Calculated properties

At the DFT (PBE) level, In8AlGaP2As8 in Pm shows a density of 5.003 g/cm³, a mean distance to the nearest neighbour of 2.591 Å, a lattice constant a of 7.397 Å, a lattice constant b of 4.298 Å, a lattice constant c of 17.67 Å and a β of the conventional cell of 97.88 °.

According to MACE-MPA-0+D3(BJ) (machine-learned potential), CdHgZn2Se3S in Pm has a shear modulus (Hill average) of 17.05 GPa, a Young's modulus (Hill average) of 46.34 GPa, a highest zone-centre vibration of the computed cell of 257.8 cm⁻¹ and an energy of mixing from CdHgZn2S4 and CdHgZn2Se4 in the Pm structure of 16.92 meV/atom.

According to MACE-MPA-0 (machine-learned potential), the Ge<sub>Al</sub> defect (site 1 of 3) in In<sub>2</sub>GaAl<sub>3</sub>N<sub>6</sub> in No. 8 (site fraction 1/9) has a substitution energy of 2.38 eV.

According to DFT (PBE), HfZrVRe<sub>3</sub> in No. 186 has a density of 14.17 g/cm³, a mean distance to the nearest neighbour of 2.758 Å, a lattice constant a of 5.300 Å, a lattice constant c of 8.474 Å, a mean distance from Hf to its 16 nearest neighbours of 3.118 Å and a mean distance from Zr to its 16 nearest neighbours of 3.118 Å.